When gaseous Zr(SMe)4 (name: tetrakis(methanethiolato)zirconium) is calculated with ωB97X-D3(BJ), the net atomic charge of zirconium in the Hirshfeld scheme is 0.42 e and the Hirshfeld charge on each methanethiolato ligand is -0.10 e. We ran RPBE//rev-vdW-DF2 on the H-transfer step from adsorbed CHNC(CH3)NC to the Co(0001) surface, CHNC(CH3)NC* → CNC(CH3)NC* + H* (remark: not checked against measurements) and found that its reaction energy E_rxn, non-interacting separate adsorbates is -0.70 eV. When the reaction HfCp2Me2 → Hf(C5H5)2Me* + Me* (HfCp2Me2 = bis(cyclopentadienyl)dimethylhafnium) at a full inhibitor layer of butylphosphonic acid (bound by BuPO3H2 → PC4H10O3* + ½ H2; 5.4 per nm²) on bare W(110) surface (1.48 nm² supercell) is calculated with r2SCAN+rVV10 (remark: not checked against measurements; a surface atom is drawn up, over an unknown barrier; from a constrained structure, not a true saddle; its electronic state is in doubt; the inhibitors move aside, over an unknown barrier), the ΔE‡ relative to the separated reactants is 11.12 eV, the barrier height measured from the adsorbed state is 11.73 eV and the ΔETS = ETS(with inhibitor) − ETS(without inhibitor), best site on each surface is 13.52 eV. When P21/c Hf0.5Zr0.5O2 with 6.25% of the cations replaced by Si (εxx = εyy = +1% referred to the polar phase's (111) plane, this phase's own lowest-energy orientation, one SQS realization, Hf15Zr15Si2O64) is calculated with r2SCAN (remark: not checked against measurements; the monoclinic phase is strongly distorted), the mean static relative permittivity at constant strain is 26.4, the clamped out-of-plane static permittivity, long axis ≈55° and twofold axis ≈55° from the film normal, normal within its acute angle is 22.8, the average high-frequency dielectric constant ε∞ is 4.61, the lowest principal static dielectric constant at constant strain is 18.3, the intermediate principal clamped static permittivity ε^S is 25.9 and the largest principal static dielectric constant at fixed strain is 35.1. We ran a mean-field microkinetic model on r2SCAN+rVV10//rev-vdW-DF2 (worse than guessing on published processes) on Rh thermal ALD on Rh(111) with Rh(acac)(cod) as the precursor and O2 followed by CH3OH as co-reactants (doses: 10 Pa for 2 s then 100 Pa for 10 s then 100 Pa for 10 s, with 5 s purges, acac: acetylacetonate, cod: 1,5-cyclooctadiene) (remark: this model missed its lab check; the model has no sink for the precursor's carbon, so any that stays limits growth; the slab's lower magnetic state isn't used; self-limited growth, with solid C favoured) and found that its net number of Rh atoms deposited per unit area per cycle at 200 °C is 0.67 atoms/nm². When monoclinic (P21/c) HfO2 with Sc on 6.25% of the cation sites, compensating vacancies on 1.56% of the O sites and uncompensated vacancies on 1.56% of the O sites (stress-free, one quasi-random Hf30Sc2O62 cell) is calculated with LDA (remark: not checked against measurements), the shortest cell edge in the pseudocubic setting is 5.051 Å, the intermediate-length cell edge in the pseudocubic setting is 5.130 Å and the longest pseudocubic lattice constant is 5.209 Å. We ran RPBE//rev-vdW-DF2 on the reaction AlCpCl* → AlCl* + (Cp)* on Al/Ir-terminated IrAl(110) and found that its energy barrier for the surface reaction from the adsorbed initial state is 0.36 eV. When gaseous MoOF4 (10 Pa in N2 diluent (100 Pa)) is calculated with PBE0-D3(BJ) (remark: not checked against measurements), the log10 of the equilibrium monomer fraction at 100 °C, per formula unit is 0.0, the log10 of the equilibrium monomer fraction at 200 °C, per formula unit is 0.0, the log10 of the equilibrium monomer fraction at 300 °C, per formula unit is 0.0 and the log10 of the equilibrium monomer fraction at 400 °C, per formula unit is 0.0. We ran harmonic transition-state theory on rev-vdW-DF2 on H transfer from adsorbed Si2H6 to the surface, leaving adsorbed SiH3SiH2, on Si-terminated C54-TiSi2(111) already bearing 4.4 CH3CH(CH3)O per square nanometer (surface cell area 1.36 nm²) (remark: this method missed its lab check on clean surfaces' barriers; the surface itself rearranges; the layer rearranges into a higher form than its reference, and a lower one may exist; an adsorbed state may be short-lived; the layer has a lower arrangement that the search missed; counts from the reactant's rearranged layer; the top may be too high, as its layer is in a higher form than the reactant's; the search may have missed a lower arrangement of the layer; the barrier may be far too high, as the top wasn't joined to the reactant; no saddle, as the path falls straight to the products; further bonds break past the saddle) and found that its log10 of the backward rate constant in site⁻¹ s⁻¹ at 300 °C and unit coverages is 7.1. We ran RPBE//rev-vdW-DF2 on H atom transfer from adsorbed CH3CH2CH2 to the Si-terminated NiSi2(111) surface, leaving CH3CHCH2* and found that its energy barrier for the surface reaction from the adsorbed initial state is 1.66 eV. When the reaction Si-OH + H2 → Si-H + H2O of one molecule with one Si-OH bond in SiO2 (amorphous, Si:OH = 6:1, model formula Si36O75H6) (one site selected for a low-lying product, d(Si–O) = 1.6 Å, ∠Si–O–H = 118°, attacked Si with 4 O neighbors, leaving O with 1 H and 1 Si) is calculated with r2SCAN+rVV10 (remark: this method missed its lab check on reaction energies; the glass is a bond-switching model), the free energy change of the reaction at 25 °C with the by-product evolved as gas and every gaseous species at 1 bar is 1.03 eV, the free energy change of the reaction at 400 °C with the by-product evolved as gas and every gaseous species at 1 bar is 0.89 eV and the free energy change of the reaction at 900 °C with the by-product evolved as gas and every gaseous species at 1 bar is 0.76 eV. We ran PBE0-D3(BJ)//ωB97X-D3(BJ) on the gas-phase reaction e + InF2Cl → InF2 + Cl⁺ + 2e (remark: not checked against measurements) and found that its thermodynamic threshold energy at 0 K is 16.49 eV. We ran CCSD(T)//ωB97X-D3(BJ) on the H⁻ + InH2(OH2)⁺ ion-pair channel of gas-phase InH3(OH2) under electron impact (remark: not checked against measurements) and found that its thermodynamic threshold energy at 0 K is 8.18 eV. When the gas-phase dissociative electron attachment e⁻ + InMe2(CH2tBu) → InMe(CH2tBu)⁻ + CH3 is calculated with B2GP-PLYP-D3(BJ)//ωB97X-D3(BJ) (remark: not checked against measurements), the thermodynamic threshold energy at 0 K is 1.31 eV. We ran r2SCAN-D4//ωB97X-D3(BJ) on the NH2⁺ + SnF2 + 2e⁻ fragmentation channel of gas-phase SnF2(NH2) under electron impact (remark: not checked against measurements) and found that its thermodynamic threshold energy at 0 K is 12.21 eV. We ran RPBE//rev-vdW-DF2 on the elementary step CH2CHCH* + O* → CH2CHC* + OH* on Ir(211) (remark: a much lower path may exist) and found that its activation energy Ea (reference: reactants adsorbed separately) is 2.25 eV. When the gas-phase dissociative ionization e⁻ + n-C3F7I → CF2ICF2 + CF3⁺ + 2 e⁻ (parent molecule: heptafluoro-1-iodopropane) is calculated with r2SCAN-D4//ωB97X-D3(BJ), the thermodynamic threshold energy at 0 K is 12.58 eV. When the intermediate in the aqueous oxidation of the Si-H bond of Si(AsH2)(SiH3)(OH)-H (a cluster model of silicon with arsenic) by HO2⁻ (3 further explicit waters, etchant at 1 mol/L, multistep oxidation; at this point: adduct) is calculated with ωB97M-V/SMD//B3LYP-D4, the WBI of the Si–H bond to the leaving group is 0.86, the IAO charge on the central Si atom is 1.00 e and the leaving-hydrogen IAO charge is -0.20 e. We ran CCSD(T)//ωB97X-D3(BJ) on the gas-phase dissociative electron attachment e⁻ + AlMe2(NEtMe) → AlMe2 + NEtMe⁻ (remark: not checked against measurements) and found that its thermodynamic threshold energy at 0 K is 3.50 eV. We ran PW6B95-D3(BJ)//ωB97X-D3(BJ) on the gas-phase addition WO2Cl2 + SiH4 → WO(SiH3)(OH)Cl2 (remark: not checked against measurements) and found that its ΔH of reaction at 298 K is 39.6 kJ mol⁻¹. When aqueous [NiF4(H2O)2]²⁻ (distorted octahedral, triplet) is calculated with B3LYP-D4/C-PCM with no outer waters (remark: a species may have a lower form), the minimum Ni–F bond length is 1.974 Å, the largest nickel–fluorine bond distance is 2.045 Å, the shortest Ni–O(water) distance is 2.274 Å and the longest Ni–water bond distance is 2.283 Å. We ran LAK + Boltzmann transport with a constant mean free path on NbNiP2 in Pnma (DFT-r2SCAN optimised structure, b0 < a0 < c0) (remark: the same calculation in r2SCAN missed its lab check) and found that its ordinary low-field Hall coefficient RH for B ∥ a at 295 K (negative for electrons) is 6.05 ×10⁻¹⁰ m³/C, its low-field Hall coefficient R0 for H ∥ b at T = 295 K is 2.64 ×10⁻¹⁰ m³/C, its ordinary weak-field Hall coefficient at 295 K with the field along the c axis (negative for electron-like carriers) is 0.563 ×10⁻¹⁰ m³/C and its ordinary ⟨RH⟩ (295 K, B → 0, orientation average) is 3.09 ×10⁻¹⁰ m³/C. When SiGe (F-43m) at a substitutional C doping level of 2.2×10²⁰ cm⁻³ (Ge-site dopant fraction x = 0.926%) (ordered alloy, periodic dopants in charge state q = 0, undoped lattice parameters from r2SCAN, w/o SOC) is calculated with TASK on r2SCAN geometries (remark: not checked against measurements), the energy of the L valley above the CBM (undoped) is 0.541 eV. When W on Ga's site in beta-Ga2O3 in C2/m (on the 4i site with 6 O neighbours at a mean 2.00 Å) is calculated with DD-RSH-CAM (remark: spin-orbit coupling matters here, and is left out; less sure for a partly filled d or f shell; the host's gap may be too wide), the ε(3+/2+) − Ev is 2.73 eV, the Ec − ε(3+/2+) is 3.01 eV, the ε(2+/1+) − Ev is 3.81 eV, the Ec − ε(2+/1+) is 1.93 eV, the ε(1+/0) − Ev is 4.92 eV and the Ec − ε(1+/0) is 0.83 eV.